DFT-r2SCAN predicts that W2GaC (tungsten gallium carbide) in R3m (-1.2% equibiaxial strain in (0001)) has a lowest optical phonon at the zone centre (negative if imaginary) of 81.69 cm⁻¹.
MACE-MPA-0 (machine-learned potential) predicts that Pb2CdSnSe4 (lead cadmium tin selenide) in R3m has a lowest optical phonon at the zone centre (negative if imaginary) of 37.76 cm⁻¹.
DFT-r2SCAN gives L12 PtNi3 in Pm-3m a lowest optical phonon at the zone centre (negative if imaginary) of 151.9 cm⁻¹.
DFT-HSE06 gives Na4Be4AsP3 in Imm2 a lowest optical phonon at the zone centre (negative if imaginary) of 88.03 cm⁻¹.
PET-OMat-S (machine-learned potential) predicts that C1 Si5 in P3m1 (same cell size and shape as Ge5C) has a lowest optical phonon at the zone centre (negative if imaginary) of 116.9 cm⁻¹.
PET-OMat-S+D3(BJ) (machine-learned potential) predicts that ZrVI6 (zirconium vanadium iodide) in P-31m (at p = 8 GPa) (remark: not the ground state) has a lowest optical phonon at the zone centre (negative if imaginary) of 70.51 cm⁻¹.
DFT-r2SCAN predicts that Ti5Pt3 intermetallic in P-4m2 has a lowest optical phonon at the zone centre (negative if imaginary) of 97.61 cm⁻¹.
rigid-ion Morse (force field) gives K2NiF4-type Sr2TiO4 a lowest optical phonon at the zone centre (negative if imaginary) of 108.3 cm⁻¹.
DFT-PBEsol predicts that GaAl2As2Sb in I-4m2 (at 1.5 GPa) has a lowest optical phonon at the zone centre (negative if imaginary) of 61.16 cm⁻¹, a mean lattice thermal conductivity at 300 K of 26.36 W/(m K), a lattice thermal conductivity across the c axis at 300 K of 28.84 W/(m K) and a mean lattice thermal conductivity at 300 K with a single isotope of each element of 26.70 W/(m K).
DFT-PBEsol predicts that As1 Ga1 In1 N1 in Pm has a lowest optical phonon at the zone centre (negative if imaginary) of 39.15 cm⁻¹.
DFT-PBEsol predicts that InGaB2N4 in I-42m has a lowest optical phonon at the zone centre (negative if imaginary) of 204.8 cm⁻¹, a mean electronic relative permittivity of 6.325, a mean lattice thermal conductivity at 300 K of 36.33 W/(m K), a lattice thermal conductivity across the c axis at 300 K of 36.16 W/(m K), a lattice thermal conductivity along the c axis at 300 K of 36.66 W/(m K) and a mean lattice thermal conductivity at 300 K with a single isotope of each element of 37.02 W/(m K).
Vashishta (force field) predicts that O2 Si1 in P6_322 (+0.8% [0001] uniaxial strain) has a lowest optical phonon at the zone centre (negative if imaginary) of -89.37 cm⁻¹.